Simulation summary

double perovskite cesium silver indium bromide by PBE+D3(BJ) (remark: without LO-TO splitting) -> highest zone-center phonon frequency 165 cm-1
WTe2, sheet, +0.8% uniaxial strain in its plane, at right angles to a shortest lattice vector by HSE06@PBE (remark: doubtful: the step to a band edge, which was taken from another method's bands, may not hold here) -> calculated smallest direct gap 1.745 eV